Simulation summary

Sc₆Mg₂Zn (space group I4/mmm, tetragonal) was studied in LDA, where its density equals 3.34 g/cm³, its energy above competing phases equals 35 meV/atom and its states at Fermi level equals 1.75 per eV per atom. C40 TiSi2 (space group P6222) (spin-orbit: if heavy) was studied in r2SCAN, where its resistivity at 300 K of a square wire 8 nm wide in r2SCAN, with any correction for spin-orbit coupling equals 23.7 μΩ cm. Within r2SCAN, a (0001)-oriented Cu₂BN surface (space group R3m, rhombohedral) is found to have a surface energy of 0.09 J/m2. Within r2SCAN, hcp aluminum is found to have a London penetration depth without defects in r2SCAN, with any correction for spin-orbit coupling of 19 nm, a coherence length without defects in r2SCAN, with any correction for spin-orbit coupling of 1944 nm, a product of λ and the phonons' mean square energy in r2SCAN, with any correction for spin-orbit coupling of 366 meV² and a logarithmic mean energy of the phonons that couple of 24.3 meV. B₂AsP (space group I4̄2d, tetragonal) (temperature: 300) was studied in r2SCAN, where its lattice thermal conductivity along c at 300 K by the Boltzmann equation in r2SCAN equals 263.31 W/(m K) and its rise in the lattice thermal conductivity in r2SCAN at 300 K with one isotope of each element equals 4.3 %. Within r2SCAN, CuBe₂AlTe₄ (space group I4̄, tetragonal) is found to have a net magnetic moment of 0.00 μB/atom. Within r2SCAN, NaHg₈ (space group I4/mmm, tetragonal) is found to have a shear modulus of 4 GPa and a Young's modulus of 12 GPa. Within HSE06, Sc₂HfO₅ (space group C2/c, monoclinic) is found to have a theoretical band gap of 5.84 eV.